{"compound": "low-density non-crystalline InGaZnO4 (mass density 5.24 g/cm³)", "system": "O atom (bonded to 2 Ga and 1 Zn; 2.69 Å from the defect) at an O vacancy holding one H (charge -1; as H on metal; the missing O was bonded to 1 In, 2 Ga and 1 Zn; nearest metals Zn at 1.6 Å, In at 2.0 Å, Ga at 2.3 Å, In at 3.2 Å and Ga at 3.4 Å)", "method": "LAK on r2SCAN geometries", "remark": "such values missed their lab check; a learned potential made the glass; it may ionize in a larger cell; metals trap two of the electrons, and in HSE06 such forms are almost never as stable as charge +1", "quadrupole coupling C_Q of ¹⁷O [MHz]": 4.37}